When Fe9Se8 (space group Fm-3m) is calculated with HSE (remark: doubtful), the theoretical VBM–CBM gap is 0.0 eV. We ran HISS on BiMnCsCl6 (space group P312) and found that its theoretical VBM–CBM gap is 5.3 eV.